DFT results

diamond cubic Si, In_{Si}–V_{Si} pair, charge -2, spin 1/2, about C2h symmetry, nucleus: In with 6 Si at 2.81 to 2.83 Å, part of the defect, 2.83 Å from the atom with the most spin | r²SCAN on HSE06 geometries | Voronoi spin population of the atom -0.007 electrons
reaction Ti(CH3)Cl3(g) + 5/2 [AlCl3]2(g) + 15/2 H2(g) → Al3Ti(s) + Al(CH3)Cl2(g) + AlCl(g) + 15 HCl(g) | ωB97M-V with measured sublimation enthalpies and rev-vdW-DF2's formation energy of the solid (remark: this method missed its lab check) | ΔHr at 298 K 18.20 eV
zinc-blende InP, Mg_{In}, charge -1, defect conc. 1E20 cm-3, w/o free-carrier scattering | r²SCAN + T-matrix and Boltzmann transport (remark: this method missed its lab check on dopants that give free carriers; the change in the bonds probably reaches beyond the atoms calculated) | κL (300 K, defect mass perturbation only) 35.1 W/m·K
α-cristobalite SiO2(101) with 4.9 single silanols per nm², N atom (in C6H19GaN3; bonded to 2 C and Ga) of reacted Ga(NMe2)3 (turned into C6H19GaN3 (with H from the slab, on O)), coverage 0.61 per nm² | r²SCAN on r²SCAN+rVV10 geometries (remark: other products may be lower) | Bader charge on N in the ground state -1.31 e | Bader charge of N with the core hole (hole charge included) -1.19 e | Bader electrons gained by the adsorbate upon core-hole creation (overestimates the charge transfer) 0.10
uncovered (0001) face of ruthenium, surface Ru atom (bonded to H and 9 Ru; level with the adsorbate-free surface's top heavy atom; one of 3 alike) beside the adsorbed product of the step N2H4 → NHNH2* + H* (N2H4 dissociates at a bond to H), surface coverage 0.99 nm⁻² | RPBE ΔSCF on r²SCAN+rVV10 geometries (remark: the product may have lower forms) | Ru 3d5/2 BE (vs. EF, one-point calibration to experiment) 279.69 eV | EB(Ru 3d5/2) − EB(substrate Ru 3d5/2) -0.30 eV
3.2 C atoms/nm² at the interface between CsCl-type RuAl(110) and CsCl-type RuAl(110), stacking from bottom to top, close-packed rows parallel | r2SCAN (remark: an idealized interface; a lower structure may exist) | mean net Bader charge on interlayer C -1.59 e | minimum C-Al distance 1.94 Å | minimum C-Ru distance 2.00 Å
diffusion of the Al self-interstitial along the Σ3 (112)[1-10] symmetric tilt grain boundary in L12 Al3Sc | RPBE (remark: not checked against measurements) | E_segr vs the same defect in bulk Al₃Sc (<0 = bound) -1.92 eV
La₃Ru₈B₆ (lanthanum ruthenium boride) in Fmmm, orthorhombic, r²SCAN geometry, a < b < c setting | LAK + Boltzmann transport with a constant relaxation time (remark: the same calculation in r2SCAN missed its lab check on Hall coefficients for a constant mean free path; a component's sign depends on the scattering that is assumed) | ordinary Hall coefficient for B ∥ a and ωcτ ≪ 1 at 295 K (RH < 0 for electrons) 0.626 ×10⁻¹⁰ m³/C | low-field Hall coefficient R0 for H ∥ b at T = 295 K 1.82 ×10⁻¹⁰ m³/C | ordinary weak-field Hall coefficient at 295 K with the field along the c axis (negative for electron-like carriers) -1.95 ×10⁻¹⁰ m³/C | orientation-averaged normal Hall coefficient at 295 K (low field, negative for n-type conduction) 0.163 ×10⁻¹⁰ m³/C
zinc-blende boron phosphide, Zn substitutional on B, with the pure elements as reservoirs | HSE06 (remark: not checked against measurements) | defect formation energy E^f for a mid-gap Fermi level 2.94 eV | lowest-formation-energy charge state at midgap -1 e | formation energy in the 0 charge state with the Fermi level at the valence band maximum 3.45 eV | formation energy in the -1 charge state with the Fermi level at the valence band maximum 3.92 eV
free-standing (0001) film of 4 cation layers cut from layered hexagonal (P63/mmc) ZnO, indexing cell: 3.4 × 3.4 × 4.4 Å, adsorbates: none | HSE06 on r²SCAN+rVV10 geometries (remark: not checked against measurements; the k-mesh can miss a band edge) | energy from the valence band maximum to the vacuum level (average of both surfaces) 6.49 eV | average electron affinity (EA) of the top and bottom surfaces 3.52 eV | theoretical VBM–CBM gap (counting any surface states) 2.97 eV
W-site-doped 2H-WS₂ (P63/mmc) with an atomic ratio V/(W + V) of 4.17% (7.7×10²⁰ cm⁻³), layered crystal in bulk form, neutral dopant superlattice, r2SCAN+rVV10 cell parameters of the undoped host, SOC excluded | HSE06 on r²SCAN+rVV10 geometries (remark: this method missed its lab check) | theoretical shift in bandgap energy from the undoped to the doped crystal (host-like band edges) -0.092 eV
amorphous In2O3, O atom (of a hydroxyl; neighbours In at 2.18 Å (which has 6 O), In at 2.18 Å (5 O), In at 2.57 Å (6 O); H at 0.970 Å; 0.97 Å from the defect) at interstitial H (charge +1; as a hydroxyl; nearest metals In at 2.6 Å, In at 2.6 Å, In at 2.8 Å, In at 2.8 Å and In at 3.5 Å) | LAK with a full core hole on r²SCAN geometries (remark: such values missed their lab check; a learned potential made the glass) | O K-edge XANES onset shift (same atom, with defect minus without) 2.39 eV | O K-edge absorption centroid shift relative to the same atom without the defect 0.65 eV
iPrOH adsorbed on bare MgO(100), undissociated, 0.71 molecules/nm² | r²SCAN+rVV10 | deformation energy of the substrate 0.10 eV | distortion energy of the adsorbate, E_dist,ads 0.04 eV | interaction energy of adsorbate and substrate frozen in their adsorbed geometries -0.96 eV | Ec^nl contribution to E_ads -0.22 eV
wurtzite GaN in P63mc, interstitial Cl, in the lowest form on its migration path | PBEsol (remark: a rival form or path lies close; not checked against measurements) | lowest eigenvalue of the elastic dipole tensor in charge state -1, with the Fermi level at the VBM (positive for lattice expansion) 15.7 eV | elastic dipole tensor, middle principal component, q = -1, EF at VBM, positive if the defect expands the lattice 15.7 eV | largest eigenvalue of the defect force-dipole tensor at charge -1, with the Fermi level at the valence band edge (positive when the defect expands the lattice) 43.2 eV
TiN in Fm-3m, free-standing 1.48 nm thick (100) film, 7 atomic layers | r2SCAN (remark: not checked against measurements) | energy per atom relative to the bulk crystal at 0 K 0.120 eV per atom | excess energy normalized by the nominal surface area at 0 K 1.51 J/m^2
gas-phase reaction Al(C2H5)2(EtCp) → AlH(C2H5)(EtCp) + C2H4 | r²SCAN-D4//PBE0-D3(BJ) (remark: the same calculation in ωB97M-V missed its lab check on main-group barriers) | Eyring activation enthalpy at 298 K (single step) 144.1 kJ mol⁻¹
baddeleyite-type HfO₂, Hᵢ–Hᵢ pair, total magnetic moment 0 μB for q = 0 and 1 μB for q = -1 | r2SCAN (remark: one charge is never the lowest (negative U); one charge would lose its carrier to a band; this method missed its lab check) | E(0/-1) - E_VBM 4.67 eV | E_CBM - E(0/-1) -0.08 eV
amorphous InGaZnO4 of low density (4.75 g/cm³), Zn atom (bonded to 3 O; 2.83 Å from the defect) at an O vacancy (charge +2; the missing O was bonded to 1 In and 2 Zn; nearest metals In at 2.3 Å, Zn at 2.5 Å, Zn at 2.8 Å, Ga at 3.2 Å and Ga at 3.4 Å) | HSE06 on r²SCAN geometries (remark: such values missed their lab check; a learned potential made the glass; the sign means little, as η is near 1) | ⁶⁷Zn quadrupolar coupling constant C_Q 46.2 MHz
clean (111) facet of Cu, H2O adsorbed on a full inhibitor layer of pivalic acid (bound by tBuCOOH → C5H9O2* + ½ H2; 3.4 per nm²), 1.48 nm² of surface per supercell | RPBE//r²SCAN+rVV10 (remark: r2SCAN+rVV10 missed its lab check on layers' densities and losses) | E_ads of the molecule (negative = bound) -0.21 eV
RuSi (ruthenium silicide) in Pm3̄m, cubic, Bᵢ, p(B₂H₆) = p(H₂) = 1 bar, assuming no compound formation | PBEsol on rescaled r²SCAN geometries (remark: not checked against measurements) | log₁₀ solubility of B (B/host atomic ratio) at 100 °C -29.6 | log₁₀ solubility of B (B/host atomic ratio) at 400 °C -14.2 | log₁₀ solubility of B (B/host atomic ratio) at 800 °C -6.9
gaseous SeCl(OiPr), name: chloro(isopropoxo)selenium | ωB97M-V//ωB97X-D3(BJ) (remark: the ion is at best metastable) | E(cation//cation) − E(cation//neutral) -0.36 eV
Si–N bond cleavage by F⁻ in the silicon nitride cluster model Si(NH₂)₃-NHSi(OH)₃ in aqueous solution, with 3 extra explicit water molecules and 1 M etchant, via an associative route | ωB97M-V/C-PCM//B3LYP-D4 (remark: this method missed its lab check; the change with temperature is unreliable; ωB97M-V's Si-N barriers are far below those from measured etch rates) | log10 of the reaction rate per bond in 1/s from the Eyring equation at 80 °C with 1 M etchant 2.9
5-fold site on the GaF₃(011̄2) surface, top Ga atom (originally bonded to 5 F) carrying 1 py (py = pyridine), periodic surface cell, 2.01 nm² in area | r²SCAN+rVV10 | net Bader charge on the Ga atom 2.17 e | total Bader charge of the ligands 0.23 e | Ga atom outward displacement 0.33 Å | minimum Ga-surface bond length 1.89 Å | number of remaining Ga–surface bonds 5
amorphous Si3N4 with 4.3 NH2 and 4.3 NH per nm², band of the wag of NH2 bonded to Si (one mode per cell), 1.2 nm² cell | PBEsol (remark: such values missed their lab check in r2SCAN+rVV10; one small patch, and a learned potential made the glass; less sure, as it couples to atoms that were held) | harmonic vibrational frequency 667 cm⁻¹
amorphous multicomponent oxide with In, Ga and Zn cations in a mole ratio of 10:1:1, O atom (bonded to 4 In at 2.11 to 2.44 Å), pristine structure from quench run 3 | r2SCAN (remark: such values missed their lab check; a learned potential made the glass) | ¹⁷O C_Q 2.22 MHz | EFG asymmetry parameter η 0.25
lone Rh ad-atom directly on GaAs(110), with no layer in between, with any surface reaction taken into account | HSE06+D3(BJ)//r²SCAN+rVV10 (remark: the same calculation in r2SCAN+rVV10 missed its lab check; it reacts with the surface, and a lower structure may well be missing) | adsorption energy relative to the isolated gas-phase atom (positive = exothermic) 4.18 eV
sinoite (Si₂N₂O), N_{O}–O_{N} pair, charge 0, C1 symmetry, local vibrational mode: the 2nd highest of 2, in a phonon gap | RPBE at r²SCAN's lattice (remark: its lab check passed, but had no case like this; may lie within the host's longitudinal optical band) | harmonic frequency 792 cm⁻¹
amorphous multicomponent oxide with In, Ga and Zn cations in a mole ratio of 4:1:1, In atom (with a share of the trapped electrons; neighbours O at 2.25, 2.25, 2.30 and 2.39 Å; nearest metal In at 3.01 Å; 3.86 Å from the defect) at interstitial H (charge -1; as a hydroxyl; nearest metals Ga at 2.5 Å, Zn at 2.7 Å, In at 2.7 Å, Zn at 3.1 Å and In at 3.2 Å) | HSE06 ΔSCF on r²SCAN geometries (remark: not checked against measurements; a learned potential made the glass; it may ionize in a larger cell; metals trap two of the electrons, and in HSE06 such forms are almost never as stable as charge +1; without the cell's charged background, about 0.2 eV higher per unit of positive charge) | In 3d core-level binding energy shift relative to the In average in the defect-free film -0.44 eV
the reaction Ni(iPr-amd)2* → Ni(CH3CH(CH2)NC(CH3)NCH(CH3)CH3)(iPr-amd)* + H* on Al/Ni-terminated NiAl(110) precovered with 2.4 CH3 per nm², 1.64 nm² cell, iPr-amd: N,N'-diisopropylacetamidinate | harmonic transition-state theory on r²SCAN+rVV10//rev-vdW-DF2 (remark: the same calculation in rev-vdW-DF2 missed its lab check on clean surfaces' barriers; may be too fast, as any rise to the separated fragments isn't counted) | log10(kf/s⁻¹) at 200 °C 3.6 | log10(kf/s⁻¹) at 300 °C 5.2 | log10(kf/s⁻¹) at 400 °C 6.4
shorted FeCAP made of (111)-oriented Pca21 Hf₀.₅Zr₀.₅O₂ and Ru(0001) electrodes, 6 cation planes thick, ordered alloy, hcp Ru strained to fit the film, abrupt single-domain model, polarization counted from cubic fluorite, with 1/2 O removed and 1/2 F added for each outermost cation at its top interface, polarized away from the top interface | PBEsol on r²SCAN+rVV10 geometries (remark: the same calculation in HSE06 missed its lab check) | electron barrier height for polarization directed away from the interface 1.35 eV | electron Schottky barrier height with polarization pointing toward the interface 1.76 eV | Schottky barrier for holes ΦBp (P away from the contact) 2.66 eV | Schottky barrier for holes ΦBp (P toward the contact) 2.25 eV
the gas-phase reaction SeH(OH) → SeH + OH | PBE0-D3(BJ) | d(Se-O) to the leaving ligand in the reactant 1.800 Å | total Mayer-Wiberg bond order to the leaving ligand 0.90 | relaxed bond force constant k_relaxed for the bond that dissociates 358 N/m | q_Bader(LG), reactant (LG = leaving group) -0.47 e | electronic dissociation energy to unrelaxed fragments 276 kJ mol⁻¹
zero-bias junction of w-GaN(0001) with O-terminated RuO₂(101) on both sides, 8 cation planes thick, rutile RuO2 strained to fit the film, single domain, planes counted from the interface that the polarization points away from | r²SCAN+rVV10 (remark: not checked against measurements; the electrode is strained by up to 5.2%; an electrode reconstructed; an interface reacted) | mean net Bader charge on the cations of cation layer 1 1.67 e | mean net Bader charge on the cations of cation layer 2 1.62 e | mean net Bader charge on the cations of cation layer 3 1.62 e | mean net Bader charge on the cations of cation layer 4 1.62 e | mean net Bader charge on the cations of cation layer 5 1.62 e | mean net Bader charge on the cations of cation layer 6 1.62 e